{"formula": "pair of neutral Ag and Cd atoms in vacuum", "case": "lowest electronic state found, classical scattering by the repulsive part of the potential, by centre-of-mass energy", "xc": "scalar-relativistic ωB97M-V", "remark": "not checked against measurements", "momentum-transfer cross section (at 100 eV) [Å²]": 5.40, "momentum-transfer cross section (at 300 eV) [Å²]": 3.45, "momentum-transfer cross section (at 1000 eV) [Å²]": 1.91, "momentum-transfer cross section (at 3000 eV) [Å²]": 1.05}
{"formula": "pair of neutral Al and Ti atoms in vacuum", "case": "lowest electronic state found, classical scattering by the repulsive part of the potential, by centre-of-mass energy", "xc": "scalar-relativistic CCSD(T)", "remark": "not checked against measurements; less sure, as one determinant describes the pair poorly", "momentum-transfer cross section (at 100 eV) [Å²]": 3.17, "momentum-transfer cross section (at 300 eV) [Å²]": 1.75, "momentum-transfer cross section (at 1000 eV) [Å²]": 0.766, "momentum-transfer cross section (at 3000 eV) [Å²]": 0.340}
{"formula": "pair of neutral Ca and Co atoms in vacuum", "case": "lowest electronic state found, classical scattering by the repulsive part of the potential, by centre-of-mass energy", "xc": "scalar-relativistic LDA", "remark": "not checked against measurements", "momentum-transfer cross section (at 100 eV) [Å²]": 2.88, "momentum-transfer cross section (at 300 eV) [Å²]": 1.79, "momentum-transfer cross section (at 1000 eV) [Å²]": 0.982, "momentum-transfer cross section (at 3000 eV) [Å²]": 0.482}
{"formula": "pair of neutral Ga and Tl atoms in vacuum", "case": "lowest electronic state found, classical scattering by the repulsive part of the potential, by centre-of-mass energy", "xc": "scalar-relativistic LDA", "remark": "not checked against measurements", "momentum-transfer cross section (at 100 eV) [Å²]": 4.79, "momentum-transfer cross section (at 300 eV) [Å²]": 3.13, "momentum-transfer cross section (at 1000 eV) [Å²]": 1.77, "momentum-transfer cross section (at 3000 eV) [Å²]": 0.979}
{"formula": "pair of neutral Cr and Rb atoms in vacuum", "case": "lowest electronic state found, classical scattering by the repulsive part of the potential, by centre-of-mass energy", "xc": "scalar-relativistic PBE0", "remark": "not checked against measurements", "momentum-transfer cross section (at 100 eV) [Å²]": 4.03, "momentum-transfer cross section (at 300 eV) [Å²]": 2.45, "momentum-transfer cross section (at 1000 eV) [Å²]": 1.30, "momentum-transfer cross section (at 3000 eV) [Å²]": 0.638}
{"formula": "pair of neutral H and Ru atoms in vacuum", "case": "lowest electronic state found, classical scattering by the repulsive part of the potential, by centre-of-mass energy", "xc": "scalar-relativistic LDA", "remark": "not checked against measurements", "momentum-transfer cross section (at 100 eV) [Å²]": 1.04, "momentum-transfer cross section (at 300 eV) [Å²]": 0.510, "momentum-transfer cross section (at 1000 eV) [Å²]": 0.179, "momentum-transfer cross section (at 3000 eV) [Å²]": 0.0566}
{"formula": "pair of neutral Cl and Sn atoms in vacuum", "case": "lowest electronic state found, classical scattering by the repulsive part of the potential, by centre-of-mass energy", "xc": "scalar-relativistic CCSD(T)", "remark": "not checked against measurements", "momentum-transfer cross section (at 100 eV) [Å²]": 4.34, "momentum-transfer cross section (at 300 eV) [Å²]": 2.57}
{"formula": "pair of neutral C and F atoms in vacuum", "case": "lowest electronic state found, classical scattering by the repulsive part of the potential, by centre-of-mass energy", "xc": "scalar-relativistic CCSD(T)", "remark": "not checked against measurements", "momentum-transfer cross section (at 100 eV) [Å²]": 1.17, "momentum-transfer cross section (at 300 eV) [Å²]": 0.661, "momentum-transfer cross section (at 1000 eV) [Å²]": 0.258, "momentum-transfer cross section (at 3000 eV) [Å²]": 0.0853}
{"formula": "pair of neutral H and O atoms in vacuum", "case": "lowest electronic state found, classical scattering by the repulsive part of the potential, by centre-of-mass energy", "xc": "scalar-relativistic LDA", "remark": "not checked against measurements", "momentum-transfer cross section (at 100 eV) [Å²]": 0.372, "momentum-transfer cross section (at 300 eV) [Å²]": 0.151, "momentum-transfer cross section (at 1000 eV) [Å²]": 0.0381}
{"formula": "pair of neutral Ne and In atoms in vacuum", "case": "lowest electronic state found, classical scattering by the repulsive part of the potential, by centre-of-mass energy", "xc": "scalar-relativistic ωB97M-V", "remark": "not checked against measurements", "momentum-transfer cross section (at 100 eV) [Å²]": 3.46, "momentum-transfer cross section (at 300 eV) [Å²]": 2.03, "momentum-transfer cross section (at 1000 eV) [Å²]": 0.993, "momentum-transfer cross section (at 3000 eV) [Å²]": 0.466}
{"formula": "pair of neutral Ti and V atoms in vacuum", "case": "lowest electronic state found, classical scattering by the repulsive part of the potential, by centre-of-mass energy", "xc": "scalar-relativistic MP2", "remark": "not checked against measurements; less sure, as one determinant describes the pair poorly; far from CCSD(T), as second order isn't enough", "momentum-transfer cross section (at 100 eV) [Å²]": 2.90, "momentum-transfer cross section (at 300 eV) [Å²]": 1.80, "momentum-transfer cross section (at 1000 eV) [Å²]": 0.975, "momentum-transfer cross section (at 3000 eV) [Å²]": 0.469}
{"formula": "pair of neutral N and Mo atoms in vacuum", "case": "lowest electronic state found, classical scattering by the repulsive part of the potential, by centre-of-mass energy", "xc": "scalar-relativistic r2SCAN", "remark": "not checked against measurements", "momentum-transfer cross section (at 100 eV) [Å²]": 2.44, "momentum-transfer cross section (at 300 eV) [Å²]": 1.52, "momentum-transfer cross section (at 1000 eV) [Å²]": 0.741, "momentum-transfer cross section (at 3000 eV) [Å²]": 0.329}
{"formula": "pair of neutral Nb and Hg atoms in vacuum", "case": "lowest electronic state found, classical scattering by the repulsive part of the potential, by centre-of-mass energy", "xc": "scalar-relativistic ωB97M-V", "remark": "not checked against measurements", "momentum-transfer cross section (at 100 eV) [Å²]": 5.43, "momentum-transfer cross section (at 300 eV) [Å²]": 3.50, "momentum-transfer cross section (at 1000 eV) [Å²]": 2.04, "momentum-transfer cross section (at 3000 eV) [Å²]": 1.13}
{"formula": "isolated neutral Li–Li atom pair", "case": "lowest electronic state found, classical scattering by the repulsive part of the potential, by centre-of-mass energy", "xc": "scalar-relativistic r2SCAN", "remark": "not checked against measurements", "momentum-transfer cross section (at 100 eV) [Å²]": 0.606, "momentum-transfer cross section (at 300 eV) [Å²]": 0.212, "momentum-transfer cross section (at 1000 eV) [Å²]": 0.0490}
{"formula": "isolated neutral Te–Te atom pair", "case": "lowest electronic state found, classical scattering by the repulsive part of the potential, by centre-of-mass energy", "xc": "scalar-relativistic PBE0", "remark": "not checked against measurements", "momentum-transfer cross section (at 100 eV) [Å²]": 5.94, "momentum-transfer cross section (at 300 eV) [Å²]": 3.78, "momentum-transfer cross section (at 1000 eV) [Å²]": 2.14, "momentum-transfer cross section (at 3000 eV) [Å²]": 1.14}
{"formula": "an isolated pair of neutral Mn and Cd atoms", "case": "lowest electronic state found, classical scattering by the repulsive part of the potential, by centre-of-mass energy", "xc": "scalar-relativistic LDA", "remark": "not checked against measurements", "momentum-transfer cross section (at 100 eV) [Å²]": 4.26, "momentum-transfer cross section (at 300 eV) [Å²]": 2.58, "momentum-transfer cross section (at 1000 eV) [Å²]": 1.40, "momentum-transfer cross section (at 3000 eV) [Å²]": 0.750}